DFT results

1. SnGe4STe4 in Cm, neutral Sn-on-Ge antisite defect (site 4 of 4), 30-atom cell, chemical potentials of the pure elements: r2SCAN+rVV10 formation energy -0.33 eV
2. Ti2GaAl in Pmmm, neutral Al-on-Ti antisite defect, 32-atom cell, chemical potentials of the pure elements: PET-MAD-S 1.6 (machine-learned potential) formation energy 0.44 eV
3. ZnCr2Se4 in Fd-3m, neutral Cr vacancy, 28-atom cell, from the pure elements: r2SCAN meta-GGA formation energy 4.25 eV
4. GaAlN2 in R3m, neutral N vacancy (next to 3 Al and 1 Ga), 28-atom cell, chemical potentials of the pure elements: DFT (PBEsol) formation energy 5.30 eV
5. Ga4Al4P5As3 in Cm, neutral interstitial H atom, 32-atom cell, chemical potentials of the pure elements: MACE-MPA-0 (machine-learned potential) formation energy 1.21 eV
6. NaLiAg2Cl4 in Pmm2, neutral native Ag interstitial, 32-atom cell, chemical potentials of the pure elements: r2SCAN meta-GGA formation energy 2.44 eV
7. SnC in P6_3mc, neutral C vacancy (site 2 of 3), in the tin-rich limit, using a cell of 36 atoms: PBE+D3(BJ) (remark: doubtful: it includes the strain energy of another functional's geometry) formation energy 2.29 eV
8. 1T-HfS2 in P-3m1, neutral S vacancy, in the hafnium-rich limit, using a cell of 27 atoms: DFT-LDA (remark: doubtful: it includes the strain energy of another functional's geometry) formation energy 1.17 eV
9. ZrNbC2 in R-3m, neutral native C interstitial, 28-atom cell, chemical potentials of the pure elements: LAK (remark: doubtful: it includes the strain energy of another functional's geometry) formation energy 4.53 eV
10. D022 VAl3 in I4/mmm, neutral Al vacancy (site 2 of 2), 36-atom cell, V-rich: DFT (PBE) formation energy 1.82 eV
11. Hf5Ga3 in P6_3/mcm, neutral Hf vacancy (15-fold site), in the gallium-rich limit, using a cell of 32 atoms: LAK (remark: doubtful: it includes the strain energy of another functional's geometry) formation energy 3.06 eV
12. 1T-PtSe2 in P-3m1, neutral Se vacancy, under -2% of biaxial strain in the (0001) plane, 27-atom cell, Pt-rich: PET-OMat-S (machine-learned potential) (remark: doubtful: it includes the strain energy of another functional's geometry) formation energy 1.00 eV
13. Si3Ge2Sn in P3m1, neutral Sn vacancy, 24-atom cell, chemical potentials of the pure elements: PET-MAD-S 1.6 (machine-learned potential) formation energy 2.23 eV
14. AgCd in Pm-3m, neutral Cd vacancy, 32-atom cell, Ag-rich: DFT (PBEsol) formation energy 1.02 eV
15. WMo3S6Se2 in P-6m2, neutral S-on-Mo antisite defect (site 2 of 2), 36-atom cell, chemical potentials of the pure elements: PBE+D3(BJ) formation energy 5.66 eV
16. Hf2ZrS4Te2, neutral Zr-on-Hf antisite defect in a sheet, 36-atom cell, chemical potentials of the pure elements: SevenNet-0 (machine-learned potential) formation energy 0.10 eV
17. TaMoS2Se2 in P3m1, neutral Se-on-S antisite defect (next to 3 Ta), 24-atom cell, chemical potentials of the pure elements: optB88-vdW (remark: doubtful: it includes the strain energy of another functional's geometry) formation energy 0.94 eV
18. ZrNbCN in P4/mmm, neutral C vacancy, under +3.6% of biaxial strain in the (001) plane (on the ordered crystal's own axes), 32-atom cell, from the pure elements: optB88-vdW (remark: doubtful: it includes the strain energy of another functional's geometry) formation energy 0.29 eV
19. ZnGeP2 in P-4m2, neutral Zn-on-Ge antisite defect, 32-atom cell, chemical potentials of the pure elements: PET-OMat-S (machine-learned potential) formation energy 0.61 eV
20. HfZrGe2O8 in I-4, neutral O vacancy (site 2 of 2), 24-atom cell, from the pure elements: SevenNet-0 (machine-learned potential) formation energy 3.98 eV
21. Cu2AlGaSe4 in I-4, neutral Cu-on-Al antisite defect, 40-atom cell, chemical potentials of the pure elements: DFT (PBE) formation energy 1.88 eV
22. zinc-blende InSb in F-43m, neutral In vacancy, 32-atom cell, Sb-rich: DFT (PBE) formation energy 1.74 eV
23. rhombohedral Sb2Te3 in R-3m, neutral Te-on-Sb antisite, 35-atom cell, Sb-rich: optB88-vdW (remark: doubtful: it includes the strain energy of another functional's geometry) formation energy 1.13 eV
24. B2 NiAl, neutral Al vacancy, in the nickel-rich limit, using a cell of 32 atoms: DFT-LDA (remark: doubtful: it includes the strain energy of another functional's geometry) formation energy 1.67 eV